First-principles data

At the r²SCAN level, Ba2CaF8Pb (P4/mmm) shows a magnetic moment per atom of 0.00 μB per atom.
According to r²SCAN, B3Na2O6Rb (Cc) has a magnetic moment per atom of 0.00 μB per atom.
According to r²SCAN+D4, Li2HfCl6 (lithium hexachlorohafnate) (R-3) has a magnetic moment per atom of 0.00 μB per atom.
At the optB86b-vdW level, Ca2Sb (I4/mmm) shows a magnetic moment per atom of 0.00 μB per atom.
According to GGA-PBE, GaPtZn (F-43m) has a magnetic moment per atom of 0.00 μB per atom.
According to LDA, Ac2B2La4N7 (C2/m) has a magnetic moment per atom of 0.00 μB per atom.
At the r²SCAN+rVV10 level, BaN2RaZn (P4/nmm) shows a magnetic moment per atom of 0.00 μB per atom.
At the r²SCAN+rVV10 level, AuClTe2 (Cmcm) shows a magnetic moment per atom of 0.00 μB per atom.
According to r²SCAN, Sn3O4 (tritin tetraoxide) (Aea2) has a magnetic moment per atom of 0.00 μB per atom.
At the r²SCAN level, SrAgO2 (P4/mmm) shows a magnetic moment per atom of 0.00 μB per atom.
According to GGA-PBEsol, Al2Cu4Ni (R-3m) has a magnetic moment per atom of 0.00 μB per atom.
According to r²SCAN+rVV10, BiBr6Cs2Li (P-3m1) has a magnetic moment per atom of 0.00 μB per atom.
According to r²SCAN+U, ilmenite-type MnO3Zn has a magnetic moment per atom of 0.60 μB per atom.
At the r²SCAN+rVV10 level, H2Na6STe (I-42m) shows a magnetic moment per atom of 0.00 μB per atom.
According to vdW-DF-cx, CsTe6Th2 (Immm) has a magnetic moment per atom of 0.00 μB per atom.
At the r²SCAN+rVV10 level, Cu4HfS4 (I-42m) shows a magnetic moment per atom of 0.00 μB per atom.
At the r²SCAN level, YAgO2 (R-3m) shows a magnetic moment per atom of 0.00 μB per atom.
At the r²SCAN+rVV10 level, cubic sodium tetraselenoantimonate shows a magnetic moment per atom of 0.00 μB per atom.
At the r²SCAN level, F6Rb3Tb (I4/m) (remark: 4f moments left out) shows a magnetic moment per atom of 0.00 μB per atom.
At the vdW-DF-cx level, SnSe (stannous selenide) (R-3m) shows a magnetic moment per atom of 0.00 μB per atom.
According to r²SCAN, InTe2Zr (R-3m) has a magnetic moment per atom of 0.00 μB per atom.
At the optB86b-vdW level, orthorhombic plumbous bromide shows a magnetic moment per atom of 0.00 μB per atom.
According to rev-vdW-DF2, Au2Cl5Rb2 (P-1) has a magnetic moment per atom of 0.00 μB per atom.
At the r²SCAN+rVV10 level, PI3 (phosphorus(III) iodide) (P6_3cm) shows a magnetic moment per atom of 0.00 μB per atom.
According to r²SCAN+rVV10, Ba2AuSb2Cl (Pm) has a magnetic moment per atom of 0.00 μB per atom.
At the r²SCAN level, As2Ir2Sr (P3_221) shows a magnetic moment per atom of 0.00 μB per atom.
At the r²SCAN level, Cd4Pd5Si (P4/mmm) shows a magnetic moment per atom of 0.00 μB per atom.
At the r²SCAN level, CuAu-type copper gallium ditelluride shows a magnetic moment per atom of 0.00 μB per atom.
According to r²SCAN, Li15Mg6Cu15Sb4 (P-3m1) has a magnetic moment per atom of 0.00 μB per atom.
According to r²SCAN, BaPd2Tl2 (I4/mmm) has a magnetic moment per atom of 0.00 μB per atom.
At the HSE06+D3 level, Br6SbY (C2) shows a magnetic moment per atom of 0.00 μB per atom.
At the r²SCAN level, Ca2Fe2N3 (C2/m) shows a magnetic moment per atom of 0.00 μB per atom.